Calculated properties

hybrid DFT (HSE06) gives Pb₃S₂Se(010) (P2₁/m, No. 11) (12.0 Å film) a calculated min. direct gap of 1.838 eV.